Computed values

Q: What does DFT-r2SCAN give for ordered Sr₀.₅Ca₀.₅ZnSi in P3̄m1?
A: The reflectance (450 nm) is 40 %, the reflectance (550 nm) is 54 %, the reflectance (633 nm) is 55 % and the reflectance (650 nm) is 55 %.

Q: What does DFT-r2SCAN give for LaRuP₂ in P2₁/m?
A: The quadrupole coupling size (Ru) is 49.5 MHz and the highest NQR line (Ru) is 14.8 MHz.

Q: What does DFT-r2SCAN give for PdAu6Sn in Amm2?
A: The mean interband ε2 from 800 to 2500 nm is 45.

Task: estimate the r2SCAN+rVV10 result for KPaBr₅ in C2/c.
Answer: band centre from the valence band top (filled shells, Br 4p) -3.31 eV

Q: What does r2SCAN+rVV10 give for Tl₅Te₂Cl in I4/mcm?
A: The energy above hull is 8 meV/atom, the cohesive energy is 2.81 eV/atom, the density is 8.51 g/cm³ and the formation energy with spin-orbit coupling is -0.487 eV/atom.
Measurements on it find a formation enthalpy of -377.1 kJ/mol (298 K, EMF).

Task: estimate the r2SCAN+rVV10 result for SrYAgTe3 in P21/m.
Answer: elastic constant (C11) 47.7 GPa, elastic constant (C12) 24.3 GPa, elastic constant (C13) 34.0 GPa, elastic constant (C22) 83.6 GPa, elastic constant (C23) 27.6 GPa and elastic constant (C33) 60.4 GPa

Task: estimate the DFT-r2SCAN result for AgBSe₂ in P2₁.
Answer: nearest neighbours (B–Se) 1.94 Å and nearest neighbours (Ag–Se) 2.58 Å

Q: What does DFT-r2SCAN give for K₃ErSi₃O₈(OH)₂ in Pnma?
A: The electron density of states mass is 0.48 m_e, the effective density of conduction states at 300 K is 8.5e+18 per cm³, the distance to the next conduction band is 0.80 eV, the hole mass is 12 m_e, the hole density of states mass is 14 m_e and the effective density of valence states at 300 K is 1.3e+21 per cm³.

Task: estimate the r2SCAN with spin–orbit coupling result for Sr₂SnTe₂S₂ in P2₁/m.
Answer: valence spin splitting 0.00 meV, valence spin splitting coefficient α 0.00 eV Å, conduction spin splitting 0.00 meV and conduction spin splitting coefficient α 0.00 eV Å

Q: What does DFT-r2SCAN give for CaYPt in C2/m?
A: The permittivity at 633 nm (ε1) is -4.6 and the permittivity at 633 nm (ε2) is 14.

Q: What does DFT-r2SCAN give for Rb₂LiScF₆ in Fm3̄m?
A: The nearest neighbours (Sc–F) is 2.02 Å, the nearest neighbours (Li–F) is 2.13 Å and the nearest neighbours (Rb–F) is 2.94 Å.

Task: estimate the DFT-r2SCAN result for Ag5Br2F5 in P-1.
Answer: field gradient Vzz (Br) 25.6 ×10²¹ V/m², field gradient's asymmetry (Br) 0.98, quadrupole coupling size (Br) 191 MHz and highest NQR line (Br) 110 MHz